First-principles data

Formula, Symmetry, System, Functional, Remark, Result
Ti10NiSnSb4, C2, -, HSEsol, -, average DOS within approximately ±0.4 eV of the Fermi level 0.602 states/eV per atom
CoPtNi3Cu2Al7, Amm2, -, DFT (r2SCAN), doubtful: it includes the strain energy of another functional's geometry, ΔHf -0.60 eV atom⁻¹
InGaAlN3, P63mc, "Pb substituting for In, 1 in 8", hybrid DFT (HSE06), doubtful: it includes the strain energy of another functional's geometry, substitution energy 2.97 eV
CuBi4Te7, P-3m1, "Ge substituting for Bi (site 2 of 2), 1 in 12", PET-OMat-S (machine-learned potential), doubtful: it includes the strain energy of another functional's geometry, substitution energy 0.47 eV
rhombohedral Ra₂AsI(112̄0) surface, "R3̄m, no. 166", 7.4 Å slab, hybrid DFT (HSE06), -, nearest-neighbor distance averaged over all atoms 3.334 Å; slab thickness between the outermost nuclei 4.985 Å; minimum interatomic distance 3.138 Å
cubic RhP₃ (rhodium triphosphide), "Im3̄, no. 204", "Ag substituting for Rh, 1 out of 8", DFT (r2SCAN), -, lattice parameter a 8.074 Å; mean dopant–neighbour distance over the 6 closest atoms 2.501 Å; atomic volume change ΔΩ/Ω0 1.784 %
monoclinic ordered Cd₀.₂₅Hg₀.₂₅Zn₀.₅S, "Cm, no. 8", -, Stillinger-Weber (force field), -, atomic volume 22.2 Å³ per atom
MgPt3, Pm-3m, "(111) surface, 11.3 Å film", DFT (r2SCAN), -, average DOS within approximately ±0.2 eV of the Fermi level 0.872 states/eV per atom
tetragonal Zr₅Cu₃, "P4/mmm, no. 123", "neutral Zr vacancy defect (site 1 of 3), Zr-rich environment, 32 atoms per supercell", hybrid DFT (HSE06), doubtful: it includes the strain energy of another functional's geometry, E_form 2.07 eV
trigonal FeCo₂(101̄0) surface, "P3̄m1, no. 164", 10.2 Å slab, DFT (r2SCAN), -, average DOS within approximately ±0.2 eV of the Fermi level 0.692 states/eV per atom; spin polarization near the Fermi level -60.22 %; highest spin moment of any atom 3.189 μ_B
rhombohedral Mn₂CrGeS₆, "R3, no. 146", "neutral interstitial Cu, 30 atoms per supercell", DFT (r2SCAN), -, average DOS within approximately ±0.4 eV of the Fermi level 0.315 states/eV per atom; spin polarization near the Fermi level 51.17 %; net magnetic moment of the simulation cell (spin only) 31.97 μ_B; highest spin moment of any atom 4.135 μ_B
tetragonal Rb₂TaSCl₅, "I4mm, no. 107", "Sb substituting for S, 1 out of 4", DFT (r2SCAN), -, substitution energy 3.89 eV
monoclinic Ta₂SnO₆, "C2/c, no. 15", "Ga substituting for Sn, 1 out of 4", DFT-PBEsol, doubtful, calculated widest DOS gap near the Fermi level EF 0.775 eV
hexagonal Ti₂Nb₃Ge₃, "P6₃/mcm, no. 193", "Zr substituting for Ti, 1 out of 8", hybrid DFT (HSE06), -, average DOS within approximately ±0.4 eV of the Fermi level 0.667 states/eV per atom
Pt₃Au₂, -, "(0001) slab, slab thickness ca. 12 Å, Miller indices {111} in the underlying cubic lattice, Ni substitution at the outermost Pt positions", DFT-PBEsol, -, nearest-neighbor distance averaged over all atoms 2.652 Å; substituent–host NN distance in the slab 2.616 Å
orthorhombic Ca₃Nb₃Ir₆Al₂Zn, "F222, no. 22", -, DFT (r2SCAN), -, mean separation ⟨d⟩ between zinc and its 4 closest neighbors 2.609 Å